We ran PBEsol on orthorhombic Mg$_{2}$GeO$_{4}$ [Cmc2$_{1}$] and found that its conduction-band effective mass is 0.32 m0.
When monoclinic Pb$_{6}$STe$_{5}$ [C2/m] (+1% isotropic strain within the (010) plane) is calculated with GLLB-SC, the conduction-band effective mass is 0.16 m0.
We ran SCAN+rVV10 on trigonal Na$_{3}$ClBr$_{2}$ [P$\bar{3}$m1] and found that its conduction-band effective mass is 0.35 m0.
When triclinic SrAu$_{2}$GeS$_{2}$Se$_{2}$ [P1] is calculated with r2SCAN, the conduction-band effective mass is 0.37 m0.
We ran rev-vdW-DF2 on orthorhombic LiO$_{2}$I [Cmcm] and found that its conduction-band effective mass is 0.41 m0.
When monoclinic BaSrAl$_{2}$F$_{10}$ [C2] (lattice parameters set to BaSrGa$_{2}$F$_{10}$ values) is calculated with EV93, the conduction-band effective mass is 0.56 m0.
When trigonal GaAl$_{3}$B$_{2}$N$_{6}$ [P3m1] (at a pressure of 5 GPa) is calculated with r2SCAN, the conduction-band effective mass is 0.42 m0.
We ran TASK on rhombohedral CAtN [R3m] (lattice parameters set to CIN values) (remark: doubtful) and found that its conduction-band effective mass is 0.80 m0.